DFT results

Crystal  Space group  Method  Remark  Heat of formation [eV atom⁻¹]
SbNbO4  Pmn21  SevenNet-0+D3(BJ) (machine-learned potential)  doubtful: it relaxed to a cell whose proportions differ from the given one's by over 8%  -1.97